Simulation summary

compound; system; method; remark; average length of the stretching bonds [Å]
amorphous SiO2 with 4.1 OH per nm²; "band of the antisymmetric C-H stretch of CH3 bonded to O (the higher in wavenumber of 2 such; 3 modes per cell) at the reacting site after the step O-H* + O-Hf(OMe)3* → (O)2Hf(OMe)2* + MeOH (earlier: Hf(OMe)4 monomer binds at O-H and loses OMe as MeOH), 1.5 nm² cell"; rev-vdW-DF2; "one small patch, and a learned potential made the glass; the product may have lower forms"; 1.103